Crystal & System & Method & Remark & Transition level above valence band of monoclinic HfO2 (+2/0) [eV] & Transition level above valence band of monoclinic HfO2 (0/-2) [eV] \\
\hline
an O vacancy with 2 Al in place of 2 Hf beside it near the interface of monoclinic HfO2(001) on amorphous SiO2 & 0.7 Å into the monoclinic HfO2 from interface 1 & HISS & one site in one model; the same calculation in HSE06 missed its lab check & 1.82 & 6.07 \\